First-principles data

[r2SCAN+D3(BJ)-ATM] (100) O4TiV surface (space group Pmma), 5.7 Å slab: surface energy σ = 0.8 J m-2
[r2SCAN] BaSn2SrZn2 (space group P-3m1), neutral Zn-on-Sn antisite defect (ZnSn), 24-atom simulation cell: density of electronic states g(E) within roughly 0.4 eV on either side of the Fermi level = 0.340 states/eV per atom
[LDA] 3R-CuInO2, Zn-for-In substitution (ZnIn), 1 out of 7 (remark: doubtful: it includes the strain energy of another functional's geometry): substitution energy = 1.0 eV
[HSEsol] NaNiO2 (space group P21/c), (110) surface, 11.7 Å film: magnetic moment per atom = 0.2 μ_B/atom
[PET-OMAD-S (machine-learned potential)] Zr2TaGe2 (space group P4/mbm), (100) surface, 10.4 Å film: surface energy σ = 2.3 J m-2
[SG4] (11-20) AlCu2PtSc4 surface (space group R-3m), 11.5 Å slab (remark: doubtful: it includes the strain energy of another functional's geometry): surface energy σ = 1.5 J m-2
[PBEsol] As2AuIn (space group C2/m): speed of sound (shear waves, polycrystal) = 1.856 km/s, elastic Debye temperature θD = 221.7 K
[PBEsol] Ni4RhSc (space group F-43m), Pt-for-Ni substitution (PtNi), 1 out of 16: a = 6.696 Å, mean dopant–neighbour distance over the 6 closest atoms = 2.439 Å, atomic volume change ΔΩ/Ω0 = 2.083 %
[HSE06] Cs2SnBrI3 (space group Immm), (100) surface, 14.4 Å film (remark: doubtful: the k-mesh, or the interpolation on it, may be too coarse): surface energy σ = 0.1 J m-2
[rev-vdW-DF2] (10-10) AlSc2Zn3 surface (space group P63/mmc), 9.1 Å slab: density of electronic states g(E) within roughly 0.2 eV on either side of the Fermi level = 1.029 states/eV per atom
[LDA] NiNb2S6 (space group C2/m), neutral Nb interstitial, 27-atom cell: density of electronic states g(E) within roughly 0.4 eV on either side of the Fermi level = 0.332 states/eV per atom
[r2SCAN] (110) O4TiW surface (space group Pmc21), 7.2 Å slab: surface energy σ = 0.6 J m-2
[r2SCAN] Ca4O3F2 (space group C2/m), N substituting for O (6-fold site), 1 in 9: total magnetic moment per cell = 1 μ_B
[SG4] MoW3 (space group Fm-3m): volume = 16 Å³ per atom
[HSE06] Al2Cu4Sr3 (space group C2/m): density of electronic states g(E) within roughly 0.2 eV on either side of the Fermi level = 0.411 states/eV per atom
[LDA] Al2PtSiSr (space group I4mm), neutral Sr interstitial (Sr_i), 25-atom simulation cell: density of electronic states g(E) within roughly 0.4 eV on either side of the Fermi level = 0.340 states/eV per atom
[PBEsol] Fe4GaHf5 (space group P4/mmm): lowest Γ-point phonon frequency excluding acoustic modes (imaginary reported as negative) = 43.05 cm⁻¹
[r2SCAN] (110) AgInPtSc surface (space group F-43m), 9.3 Å slab: work function Φ = 4.2 eV
[r2SCAN+rVV10] Ga2TeSe (space group Pnma) (remark: doubtful: it includes the strain energy of another functional's geometry): E_f = -0.5 eV/atom
[PET-OMat-S (machine-learned potential)] GdPd2Ga2Si (space group Cmmm): polycrystalline shear modulus in the Voigt-Reuss-Hill approximation = 53.83 GPa, isotropic Young's modulus in the Voigt–Reuss–Hill (VRH) scheme = 138.5 GPa, ω_max(Γ) of the simulation cell = 320.4 cm⁻¹, energy relative to the composition-weighted average of GdPd2Ga3 and GdPd2Si3 in their P6/mmm forms = -11.47 meV/atom, Hill-averaged Poisson ratio = 0.287, longitudinal sound speed in the polycrystalline material = 4.609 km/s
[HSE06] anti-ThCr2Si2-type BiLa2O2, Ti-for-La substitution (TiLa), 1 out of 10: density of electronic states g(E) within roughly 0.4 eV on either side of the Fermi level = 0.174 states/eV per atom
[AM05] (100) Au2Zn3 surface (space group Fdd2), 4.6 Å slab (remark: doubtful: it includes the strain energy of another functional's geometry): surface energy σ = 1.2 J m-2
[EV93] Cu3Mo2O9 (space group P-1), W substituting for Mo (site 2 of 2), 1 in 4 (remark: doubtful: the moment doesn't fit the electron count, so bands are partly filled on this k-mesh): calculated largest gap near EF = 1.562 eV, calculated HOMO-LUMO gap = 0.000 eV
[HSE06] CuFe2Zr3, film with its surfaces parallel to the (110) planes, slab thickness of about 9 Å: calculated VBM–CBM gap = 0.0 eV
[r2SCAN] BaGa2Si2 (space group Cmcm): density of electronic states g(E) within roughly 0.2 eV on either side of the Fermi level = 0.132 states/eV per atom
[optB88-vdW] Ir4LaMo11 (space group P1), dopants far apart (remark: doubtful: it includes the strain energy of another functional's geometry): defect pairing energy (negative when pairing is favourable) = -0.855 eV
[r2SCAN] NiPdSi (space group P-62m): calculated VBM–CBM gap = 0.0 eV
[HSE06] BaFe2O9SnSr2 (space group P-3m1): calculated VBM–CBM gap = 0.0 eV
[HSE06] MgO3Si post-perovskite (space group Cmcm), Zr-for-Mg substitution (ZrMg), 1 out of 12: calculated largest gap near EF = 5.333 eV, calculated HOMO-LUMO gap = 1.580 eV [lab value: undoped MgO3Si (enstatite, Pbca): band gap 8.8 eV (300 K, normal-incidence specular reflectance)]
[LAK] Cd4S3Te (space group Cm): electron effective mass = 0.16 m₀
[TPSS] Ca4CdN4Zn (space group Cmmm) (remark: doubtful: it includes the strain energy of another functional's geometry): energy relative to the composition-weighted average of Ca2ZnN2 and Ca2CdN2 in their I4/mmm forms = 6.471 meV/atom
[MACE-MPA-0 (machine-learned potential)] (111) Cu3Au-type Pd3Pu surface, 9.3 Å slab: surface energy σ = 1.2 J m-2